{"compound": "fluorinated wurtzite ZnO(10-10), with 11.9 F per nm²", "system": "surface F atom (bonded to 2 Zn; level with the surface's top heavy atom; one of 4 alike)", "method": "r2SCAN+rVV10", "remark": "the surface is metastable, as it has a lower form", "d_min(F–Zn) [Å]": 1.93, "longest F-Zn bond distance [Å]": 1.94}